Simulation summary

| crystal | space group | case | functional | remark | result | experimental value |
|---|---|---|---|---|---|---|
| 1T-VTe2 | - | - | HSE06 | - | calculated band gap 0.00 eV | - |
| NbWAs2P2 | Cm, No. 8 | uniaxially strained by +1.5% along [001] | r2SCAN | - | calculated band gap 0.00 eV | - |
| MgO | - | sheet | HSE06 | - | electron affinity 1.71 eV | - |
| B2 TiRh | Pm-3m, No. 221 | - | PBE | - | density 8.324 g/cm³; mean distance to the nearest neighbour 2.693 Å; lattice constant a 3.110 Å; mean distance from the Ti site to its 8 nearest neighbours 2.693 Å | a = 3.126 Å (CsCl type, 1273 K, X-ray diffraction); TiRh (phase not stated): density 8.31 g/cm³ |
| Tl2SiBrI5 | I4mm, No. 107 | - | B3LYP | - | calculated smallest direct gap 1.027 eV | - |
| Hf4CN3 | Cmmm | - | SevenNet-0 (machine-learned potential) | - | formation energy -1.64 eV/atom | - |
| CsGaTe2 | C2/c | -3% biaxial strain in the (010) plane | PBEsol | - | longest distance from Ga to its first shell of neighbours 2.642 Å; strain normal to the (010) plane 3.031 % | - |
| ordered Sn1.5Ge0.5SiN4 | Pm, No. 6 | - | PET-OMAD-S (machine-learned potential) | - | formation energy -0.19 eV/atom | - |
| InGaO3 | R-3, No. 148 | - | HSEsol | - | calculated smallest direct gap 3.443 eV | InGaO3 (β-Ga2O3 type, C2/m): band gap 3.3 eV (approximate) |
| Cs2PdBr3Cl | Amm2, No. 38 | - | PBEsol | doubtful | electron effective mass 1.06 m_e | - |
| fcc Ni | - | spin-unpolarized | TPSS | doubtful: it includes the strain energy of another functional's geometry | energy relative to the ferromagnetic start 63.81 meV per Ni atom | - |
| ordered Hf0.25Zr0.75O2 | C222, No. 21 | ε_biax = +3% in the (100) plane | HSE06@PBE | - | calculated band gap 6.04 eV | - |
| GeSi5N8 | R-3m | +2.4% biaxial strain in the (0001) plane | PBE | - | volume 9.1 Å³/atom | - |
| GaSb | Pm-3m, No. 221 | using the InSb cell parameters | LDA | - | density of states within about 0.2 eV of the Fermi level 0.592 states/eV per atom | - |
| CaAl2Ge2 | P-3m1, No. 164 | uniaxially strained by -0.8% along [0001] | PET-OMAD-S (machine-learned potential) | - | energy relative to the unstrained cell 0.387 meV/atom; uniaxial stress, positive in tension -0.626 GPa | - |
| Ca2SnSb | Amm2 | +0.8% biaxial strain in the (010) plane | PBEsol | doubtful | energy relative to the unstrained cell 0.763 meV/atom | - |